Br2Eu7H12 in P-6, #174 | DFT-r2SCAN | average Bader charge of Eu 1.43 e | average Bader charge of H -0.70 e | average Bader charge of Br -0.80 e